Computed values

NiLa2Ge3 (Fmmm) | r²SCAN | Re(ε) at 633 nm: 5.1 | ε″(633 nm): 19
Bi2CeO4Te (P4/mmm) | r2SCAN+U | Re(ε) at 633 nm: 11 | ε″(633 nm): 5.7
CrMoW6 (Cmmm) | r²SCAN | Re(ε) at 633 nm: 3.6 | ε″(633 nm): 25
Zn3RuNb2 (P63/mmc) | r²SCAN | Re(ε) at 633 nm: -1.7 | ε″(633 nm): 27
Zn4Ni5Mg (P4/mmm) | r²SCAN | Re(ε) at 633 nm: -8.1 | ε″(633 nm): 14
Pd9Ta2Te (P4/mmm) | r²SCAN | Re(ε) at 633 nm: 6.5 | ε″(633 nm): 31
PdZrHf2 (P4/mmm) | r²SCAN | Re(ε) at 633 nm: -12 | ε″(633 nm): 26
LaY5S6 (C2/m) | r²SCAN | Re(ε) at 633 nm: -6.3 | ε″(633 nm): 2.0
SnNi15Hf4 (P4/mmm) | r²SCAN | Re(ε) at 633 nm: 3.7 | ε″(633 nm): 34
WTi (Fd-3m) | r²SCAN | Re(ε) at 633 nm: -0.02 | ε″(633 nm): 19
SnPtRh2 (P4/mmm) | r²SCAN | Re(ε) at 633 nm: 1.5 | ε″(633 nm): 35
Zn4Ni2Y (P42/mnm) | r²SCAN | Re(ε) at 633 nm: -7.7 | ε″(633 nm): 19
Nb3Ta4Hf (P4/mmm) | r²SCAN | Re(ε) at 633 nm: -5.7 | ε″(633 nm): 8.9
InRh3Ca2 (R-3m) | r²SCAN | Re(ε) at 633 nm: -9.5 | ε″(633 nm): 21
Pt4Tm3 (R-3) | r²SCAN | Re(ε) at 633 nm: -1.8 | ε″(633 nm): 19
Zr2NbB6 (P6/mmm) | r²SCAN | Re(ε) at 633 nm: 1.9 | ε″(633 nm): 17
SnNb6Te (Pm-3) | r²SCAN | Re(ε) at 633 nm: 7.4 | ε″(633 nm): 29
RhSrGe2 (Cmcm) | r²SCAN | Re(ε) at 633 nm: -6.1 | ε″(633 nm): 12
ReHoBa2O6 (Fm-3m) | r²SCAN | Re(ε) at 633 nm: 2.7 | ε″(633 nm): 0.06
MgNiRh4Al2 (P4/mmm) | r²SCAN | Re(ε) at 633 nm: -3.3 | ε″(633 nm): 26
In6Sr5Ba (Cmmm) | r²SCAN | Re(ε) at 633 nm: -6.1 | ε″(633 nm): 11
Fe2PrGe2 (I4/mmm) | r²SCAN | Re(ε) at 633 nm: 0.73 | ε″(633 nm): 14
Pt4Mg2SrGe4 (I-42m) | r²SCAN | Re(ε) at 633 nm: 7.6 | ε″(633 nm): 19
Al2Pd8S (C2/m) | r²SCAN | Re(ε) at 633 nm: -0.47 | ε″(633 nm): 19